Calculated properties

crystal & symmetry & system & functional & result \\
\hline
LiPtF6 & R-3 & +1.5% biaxial strain in the (0001) plane & PET-OMat-S (machine-learned potential) & strain-induced change in total energy 0.396 meV atom⁻¹; avg. in-plane stress (+ = tension) 0.290 GPa \\
ordered Mg$_{0.5}$Cd$_{0.5}$S & I$\bar{4}$2d, No. 122 & - & DFT (PBEsol) & bulk modulus B 60 GPa \\
HfSiC$_{2}$ & R3m, No. 160 & - & SevenNet-l3i5+D3(BJ) (machine-learned potential) & min. optical phonon freq. at Γ (imag. as negative) 21.50 cm-1 \\
pyrochlore Y$_{2}$Zr$_{2}$O$_{7}$ & - & under biaxial strain of -2.4% in the (001) plane, other dimensions fixed & r2SCAN meta-GGA & average nearest-neighbour interatomic distance 2.106 Å; shortest O–neighbor distance in the first coordination shell 2.057 Å; distance from oxygen to the furthest atom in its first coordination sphere 2.236 Å \\